formula, case, functional, remark, result
gaseous AlH2(iPr), name: dihydrido(isopropyl)aluminium, ωB97M-V//ωB97X-D3(BJ), not checked against measurements, adiabatic electron affinity EA_ad 0.19 eV; first VDE of the corresponding monoanion 0.83 eV
adsorbate-free (111) surface of CoSi2 whose outermost trilayer is Si-Co-Si, "reaction H2 → H* + H*, cell footprint 1.10 nm², gas pressure set to 10 Pa", transition-state theory on optB88-vdW//r2SCAN+rVV10, r2SCAN+rVV10 missed its lab check on barriers; assumes that the H is carried off, "log10(r_net / s⁻¹) per site at 150 °C, competing reactions neglected -0.8; log10(r_net / s⁻¹) per site at 250 °C, competing reactions neglected 0.3; log10(r_net / s⁻¹) per site at 350 °C, competing reactions neglected 1.1; log10(r_net / s⁻¹) per site at 450 °C, competing reactions neglected 1.7"
polar orthorhombic (Pca21) HfO2 with Nd on 18.8% of the cation sites and compensating vacancies on 4.69% of the O sites, "stress-free, one quasi-random Hf26Nd6O61 cell, single domain, axis 1 the long one and 3 along the polarization as counted from fluorite", r²SCAN, not checked against measurements; the polar phase is strongly distorted, elastic modulus C11 338 GPa; elastic modulus C22 360 GPa; elastic modulus C33 360 GPa; elastic modulus C23 131 GPa; elastic modulus C13 113 GPa; elastic modulus C12 128 GPa
gaseous CrOF3, name: trifluorooxochromium, r2SCAN-D4//ωB97X-D3(BJ), not checked against measurements; the double hybrid and the other functionals disagree, ionization energy without geometry relaxation 11.07 eV; first adiabatic ionization energy 10.77 eV; EA (vertical) 2.66 eV; adiabatic electron affinity EA_ad 3.36 eV; first VDE of the corresponding monoanion 3.83 eV
a-Al2O3 (7.2 OH/nm²), "reaction SiMe3(OMe) → SiMe3* + OMe* (SiMe3(OMe) = methoxytrimethylsilane), A = 1.11 nm² per cell", r2SCAN+rVV10, this method missed its lab check on barriers; one patch of a glass that a learned potential made; the slab has a lower form, "E_TS − E_IS, with the adsorbed state as initial state (IS) 1.12 eV; transition-state level, with the zero of energy at the separated reactants -0.06 eV"
reaction cyclo[C(CH2CH3)CH2CH2CHCH]* → EtCpH* + H* on Ru(0001), EtCpH: 1-ethylcyclopentadiene, harmonic transition-state theory on r2SCAN+rVV10//rev-vdW-DF2, the same calculation in rev-vdW-DF2 missed its lab check on barriers, log₁₀ of the forward rate constant k_f (s⁻¹) at 200 °C 9.7; log₁₀ of the forward rate constant k_f (s⁻¹) at 300 °C 10.4; log₁₀ of the forward rate constant k_f (s⁻¹) at 400 °C 10.9; log10 of the backward rate constant in site⁻¹ s⁻¹ at 300 °C and unit coverages 5.4
a-In–Ga–Zn–O with cation ratio In:Ga:Zn = 2:1:1, "O atom (bonded to 3 In and 1 Ga; 2.73 Å from the defect) at an O vacancy (charge 0; the missing O was bonded to 1 In and 2 Ga; nearest metals Ga at 1.6 Å, Ga at 1.6 Å, In at 2.1 Å, Zn at 3.2 Å and In at 3.2 Å)", LAK on r2SCAN geometries, such values missed their lab check; a learned potential made the glass, C_Q(¹⁷O) -3.11 MHz
gaseous methylhydrazine (MeNHNH2), "N atom (bonded to 2 H and N), isolated molecule", r2SCAN on r2SCAN+rVV10 geometries, -, Bader effective charge of nitrogen in the ground state -0.78 e; Bader charge of N with the core hole (hole charge included) -0.89 e
decomposition of surface-bound CH3CHOH to surface-bound CH2CHOH and hydrogen adatom on Rh(111), -, r2SCAN+rVV10//rev-vdW-DF2, the same calculation in rev-vdW-DF2 missed its lab check; the slab's lower magnetic state isn't used, E_a from the adsorbed reactant 0.49 eV
β-phase Si3N4(0001) covered by 6.0 OH and 6.0 NH per nm², "reaction O-H* + Hf(NMe2)4 → O-Hf(NMe2)3* + HNMe2 (Hf(NMe2)4 = tetrakis(dimethylamido)hafnium) at a full inhibitor layer of bis(dimethylamino)dimethylsilane (bound by SiMe2(NMe2)2 + H* → SiC4H12N* + C2H7N; 2.0 per nm²), A = 1.50 nm² per cell", rev-vdW-DF2//r2SCAN+rVV10, "not checked against measurements; a higher saddle may lie on the way; from a constrained structure, not a true saddle; the slab has a lower form", "transition-state level, with the zero of energy at the separated reactants 1.98 eV; E_TS − E_IS, with the adsorbed state as initial state (IS) 2.52 eV; transition-state destabilization by the inhibitor (positive if raised), inhibited minus uninhibited surface at their respective best sites 2.85 eV"
gas-phase dissociative ionization e⁻ + RhMe(CO)2 → Rh(CO)2⁺ + CH3 + 2 e⁻, -, CCSD(T)//ωB97X-D3(BJ), not checked against measurements; a ground state's spin is unsure, minimum energy thermochemically required for the reaction at 0 K 10.14 eV
gas-phase reaction RhCp(CO)(OH2) → RhCp(CO) + H2O, -, PBE0-D3(BJ), -, "Rh-O bond length to the leaving ligand in the reactant 2.206 Å; sum of Wiberg-Mayer bond orders to the leaving ligand 0.25; relaxed force constant of the cleaved bond, before cleavage 88 N/m; QTAIM charge of the leaving ligand in the reactant 0.08 e; non-ZPE-corrected dissociation energy to fragments in their unrelaxed geometries 82 kJ mol⁻¹"
surface formed by adsorbing HCl on bare MgO(100) at an areal density of 0.7 nm⁻², surface area of 1.41 nm² per cell, HSE06//r2SCAN+rVV10, -, "shift of the vacuum level from the unmodified surface, relative to the potential deep in the slab 0.92 eV"
amorphous InGaZnO4 of low density (5.24 g/cm³), "Zn atom (neighbours O at 1.88, 1.96 and 2.00 Å; nearest metal In at 3.02 Å; 2.09 Å from the defect) at an O vacancy (charge +1; the missing O was bonded to 1 In and 2 Zn; nearest metals Zn at 2.1 Å, Zn at 2.2 Å, In at 2.2 Å, Zn at 3.5 Å and In at 5.0 Å)", HSE06 on r2SCAN geometries, a learned potential made the glass; this form is never the stable one in HSE06, atomic s spin population ρ_s in the PAW sphere 0.008 electrons; n_p↑ − n_p↓ within the atomic PAW sphere 0.009 electrons; d contribution to the atomic spin moment inside the PAW sphere 0.011 electrons
ZnO, "Zn monovacancy adjacent to substitutional Cu on the Zn site, charge 0, spin 3/2, about C1 symmetry, nucleus: Cu with 4 O at 1.82 to 1.94 Å, part of the defect and with the most spin", r2SCAN on HSE06 geometries, another electronic state than HSE06's; sensitive to the k-mesh, Voronoi spin population of the atom 0.899 electrons
"heavily sulfur-doped InAs (F-43m, 1.1×10²¹ dopant atoms/cm³ on 6.25% of the arsenic sites)", "ordered doping with neutral centers, lattice parameters constrained to undoped r2SCAN+rVV10 values, excluding spin-orbit coupling", r²SCAN, not checked against measurements; the sampled k-points may miss some valleys, Fermi level position with respect to the conduction band edge (E_F − E_c) 1.432 eV
CH3C(N)NC on Ir(111), -, r2SCAN+rVV10//rev-vdW-DF2, the same calculation in rev-vdW-DF2 missed its lab check, "ΔE_f (vs. CH4(g), NH3(g), H2(g)) 4.42 eV"
the gas-phase reaction AlFI2 → AlF + I2, -, r2SCAN-D4//PBE0-D3(BJ), not checked against measurements, ΔH_r(T = 298 K) 350.5 kJ mol⁻¹
N on Si's site near the interface of HfO2/SiO2 on Si0.75Ge0.25(001) strained to Si, "2.7 Å into the Si0.75Ge0.25 from interface 1, the upper (001) face of Si0.75Ge0.25 against SiO2", r²SCAN, one site in one model; one charge is only metastable; the same calculation in HSE06 missed its lab check, "ε(+1/0) − E_VBM, Si0.75Ge0.25 -0.55 eV"
ligand-exchange intermediate for HfF4(g) + Al(CH3)2Cl(g) → HfClF3(g) + Al(CH3)2F(g), "singlet, both breaking and forming bonds present", ωB97X-D3(BJ), -, "entropy minus the summed entropies of the isolated reactants, all at 1 bar and 298 K -174.9 J/(mol K); internuclear distance R(Hf–C) of the additional bond between the two reactant fragments 2.71 Å; Mayer bond index of the additional Hf–C bond joining the two reactants 0.26; Σq_Hirshfeld (atoms of reactant 1) -0.19 e"
gaseous TiFCl, name: chlorofluorotitanium, binary-encounter-Bethe (BEB) theory on Hartree-Fock orbitals with an ωB97M-V threshold, not checked against measurements; Hartree-Fock's electronic state may differ from DFT's, total ionisation cross section σ_ion for 70 eV electrons 7.39 Å²; total ionisation cross section σ_ion for 100 eV electrons 7.37 Å²; total ionisation cross section σ_ion for 200 eV electrons 6.13 Å²; total ionisation cross section σ_ion for 500 eV electrons 3.77 Å²; total ionisation cross section σ_ion for 1000 eV electrons 2.33 Å²
a-In–Ga–Zn–O with cation ratio In:Ga:Zn = 4:1:1, "Ga atom (bonded to 4 O; 3.24 Å from the defect) at interstitial H (charge +1; as a hydroxyl; nearest metals In at 2.6 Å, Zn at 2.6 Å, In at 2.7 Å, In at 2.8 Å and Ga at 3.2 Å)", LAK on r2SCAN geometries, such values missed their lab check; a learned potential made the glass, NQCC C_Q for Ga-71 -17.8 MHz
transition state for gas-phase oxidative addition of CH3OH to RhCl(CO)2 to give RhH(CH3O)Cl(CO)2, reaction path with spin multiplicity 1, ωB97X-D3(BJ), -, breaking O–H bond length 1.63 Å; Mayer bond order for the O-H bond being cleaved 0.24; bond-forming Rh···O distance 2.00 Å; Mayer bond order of the forming Rh-O bond 0.57; bond-forming Rh···H distance 1.54 Å; Mayer bond order of the forming Rh-H bond 0.73
gas-phase silylation TiCpCl3 + SiH4 → Ti(SiH3)CpCl2 + HCl, -, ωB97X-D3(BJ), -, "R_Ti–Cl (reacting bond in reactant 1) 2.21 Å; Mayer bond order of the reacting Ti-Cl bond in the first reactant 1.14; Ti Hirshfeld charge (first reactant) 0.35 e; bond distance d(H–Si) (reactant 2, reacting bond) 1.48 Å; Mayer bond order (MBO) of the reactive H–Si bond in the second reactant 0.96"